Computed values

crystal  symmetry  system  functional  remark  result
calcite-type indium orthoborate  -  -  r2SCAN+rVV10  -  density 5.54 g/cm³; cohesive energy 5.84 eV/atom
erbium phosphide (ErP)  Fm-3m  (110) facet  RPBE  -  barrier to splitting gaseous NH3 in RPBE 0.00 eV; barrier to splitting adsorbed NH3 in RPBE 0.61 eV; transition-state energy for splitting NH3 in RPBE -0.22 eV; adsorption energy of whole NH3 in RPBE -0.83 eV; energy of NH3's fragments side by side in RPBE -1.25 eV
TiW (B2) at W richness 0.3  -  -  VASP (PBEsol)  -  share of {100} facets 84.1 %; mean work function 3.52 eV; mean surface stress 0.752 N/m
Pd5P  Cmcm  (130) surface  RPBE  -  adsorption energy of C by RPBE 2.44 eV
SrNi2Ge2  I4/mmm  (103) facet, spin-restricted  PBE  -  work function 3.57 eV
calcium magnesium silicide (CaMgSi)  Pnma  (100) facet  RPBE  -  adsorption energy of whole N2 in RPBE -0.20 eV
ordered Cs0.5Na0.5BeP  P-3m1  -  BEEF-vdW  -  volume 20.8 Å³ per atom
PbCe2N2  I4/mmm  -  r2SCAN  -  density 7.67 g/cm³; cohesive energy 5.41 eV/atom; states at Fermi level 0.49 per eV per atom
Mg2Pt  Pnma  (102) surface  r2SCAN  -  surface energy 1.05 J/m²
HfO2: polar orthorhombic HfO2 with 1 La, 1 O, 1 Y and 2 H added, and 2 Hf removed, in charge state −2, structure a08b30  -  -  Ours   (PBEsol)  -  energy from the start -1.84 eV
Ag2SnCl6  P-31m  ion: Ag, by: vacancy  the learned potential PET-MAD (on structures that it relaxed and DFT didn't)  -  migration barrier for Ag by vacancies, by a learned potential 0.15 eV; migration barrier for Ag by vacancies in all three directions, by a learned potential 0.45 eV
LaRhP  I41md  (112) facet  r2SCAN  -  surface energy 1.11 J/m²
Ge: germanium with 2 O and 1 Si added, structure aacc6d  -  -  Ours   (PBEsol)  -  energy from the start 0.04 eV
AcAuPb  F-43m  -  r2SCAN  -  density 11.04 g/cm³; energy above competing phases -57 meV/atom; cohesive energy 4.08 eV/atom; states at Fermi level 0.03 per eV per atom
CuAlO2 with 50% CuGaO2, doped with 10^20.7 cm⁻³ Mg, grown at 1100 °C with anion share 0.8 and copper share 1 and 10^−2 bar of hydrogen, annealed at 600 °C  -  -  Ours   (r2SCAN)  hydrogen from H2 or its compound with the anion, whichever gives it the lower chemical potential; in holes, at the solubility limit  log10 of the doping limit per cm³ 21.02
Ac2CuSi2  Cmcm  -  r2SCAN  -  volume 25.4 Å³ per atom